Simulation summary

formula	space group	case	theory	surface energy per unit area [J/m2]
K2Sn2S5	C2/c	(11-1) surface	r²SCAN+rVV10	0.30